Simulation summary

According to PBEsol0, HfTi2O6 in C222 (at a pressure of 2 GPa) has a calculated Eg of 6.2 eV.